{"formula": "a-La₃₇.₁Hf₃.₂O₅₄.₉N₄.₈", "xc": "r2SCAN+rVV10", "remark": "a learned potential made the glass", "density [g/cm³]": 6.407, "Young's modulus [GPa]": 78.1, "mean coordination of the cations": 6.19, "mean bond length [Å]": 2.436, "formation energy [eV/atom]": -3.45}
{"formula": "a-Sr-Si-Al-O (cation ratio Sr:Si:Al = 55:23:22)", "xc": "a learned potential", "density [g/cm³]": 3.750, "number density [atoms/nm³]": 64.42, "mean coordination of the cations": 5.465}
{"formula": "a-Hf-Zr-Sr-O (cation ratio Hf:Zr:Sr = 60:33:7)", "xc": "r2SCAN+rVV10", "remark": "a learned potential made the glass", "density [g/cm³]": 7.791, "Young's modulus [GPa]": 142, "mean coordination of the cations": 6.47, "mean bond length [Å]": 2.158, "formation energy [eV/atom]": -3.69}
{"formula": "a-Ti-W-Hf-O (cation ratio Ti:W:Hf = 59:22:19)", "xc": "r2SCAN+rVV10", "remark": "a learned potential made the glass", "density [g/cm³]": 5.677, "Young's modulus [GPa]": 105, "mean coordination of the cations": 5.62, "mean bond length [Å]": 1.958, "formation energy [eV/atom]": -3.08}